DFT results

When an O atom (neighbours In at 2.08 Å (which has 4 O), In at 2.19 Å (4 O), In at 2.24 Å (5 O), In at 2.29 Å (7 O); 2.55 Å from the defect) at an O vacancy (charge 0; the missing O was bonded to 3 In; nearest metals In at 1.8 Å, In at 1.8 Å, In at 2.5 Å, In at 3.4 Å and In at 3.7 Å) in In2O3 with an amorphous structure is calculated with LAK on r²SCAN geometries (remark: such values missed their lab check; a learned potential made the glass), the oxygen-17 quadrupolar coupling C_Q is -3.13 MHz and the asymmetry parameter of the nuclear quadrupole interaction is 0.53.
We ran ωB97M-V//ωB97X-D3(BJ) on the gas-phase dissociative ionization e⁻ + tBuSH → StBu⁺ (rearranged) + H + 2 e⁻ (parent molecule: tert-butanethiol) (remark: not checked against measurements) and found that its thermochemical threshold Eth(0 K) is 10.04 eV.